DFT results

GdLu₃O₆ (space group R3, no. 146) | HSE06 | theoretical direct band gap: 5.75 eV | theoretical band gap including spin-orbit coupling: 5.59 eV
CaMnO₃ (calcium manganite) (space group R-3, no. 148), (0001) surface plane | r2SCAN+U | VBM depth below vacuum: 4.22 eV
LiBa₂Zr(PO₄)₃ (space group P6₃, no. 173) | HSE06 | theoretical direct band gap: 5.55 eV
CsPdTe (space group Pnma, no. 62) | GGA-PBEsol | calculated density: 5.79 g/cc | E_hull (compound itself excluded from the hull): 15 meV atom⁻¹ | density of states at the Fermi energy: 0.30 per eV per atom
KPrSnTeSe₂ (space group P3m1, no. 156) | r2SCAN+rVV10 | bulk modulus K: 36 GPa
BaCdSiSe₄ (space group Fdd2, no. 43), temperature: 300 | Boltzmann equation in PET-MAD, on a structure that the potential relaxed and DFT didn't | proportion of lattice thermal conductivity due to interband phonon tunnelling at 300 K (Boltzmann transport, machine-learned interatomic potential): 18.82 % | relative weight of the four-phonon channel in the scattering of phonons that carry heat, from MLIP-based Boltzmann transport at 300 K: 6.7 % | MLIP-BTE mean free path Λ_50 at 50% thermal conductivity accumulation at 300 K: 78.9 nm | 300 K lattice thermal conductivity (LTC) along a from the Peierls–Boltzmann equation using a machine-learned potential: 0.76 W/m-K | lattice thermal conductivity along the b axis at 300 K from the Boltzmann transport equation with a machine-learning potential: 0.91 W/m-K | κ_ph ∥ c (300 K, BTE, ML potential): 1.05 W/m-K
Cs4Ba3Bi(CO3)4SeF3 (space group Pmm2) | HSE06 with spin-orbit coupling | HSE06 overall share of conduction-band-edge spins along a single axis: 100 % | direct–fundamental bandgap difference ΔE_g in HSE06 with SOC: 0.01 eV | relative weight of the Rashba component in the HSE06 conduction-band-edge spin texture: 50 % | Rashba contribution to the spin texture at the valence band edge (HSE06): 50 %
LiN₃ (lithium azide) (space group C2/m, no. 12) | r²SCAN | theoretical direct band gap: 4.62 eV
KTlPb (space group P4/nmm, no. 129) | r²SCAN | hyperbolic bandwidth: 0.66 eV | chroma in the L*a*b* color space: 11 | L* value: 72 | CIELAB red–green component: -6 | yellowness (b*): -10 | smallest eigenvalue of the plasma frequency tensor: 1.06 eV
BaCd₂P₂ (space group P-3m1, no. 164) | r²SCAN | average volume per atom: 25.7 A^3/atom
KIrSe₂(0001) slab (space group R-3m, no. 166) | r2SCAN+rVV10 | VBM depth below vacuum: 1.45 eV
rutile hafnium oxide | PBE0 | static ε_r: 24.1 [lab value: HfO2 (phase not stated): static permittivity = 25 (bulk value)]